First-principles data

formula; symmetry; method; modulus of elasticity in shear [GPa]; Young's modulus (Y) [GPa]
K2AgAuO4; Immm; DFT (r2SCAN); 16; 42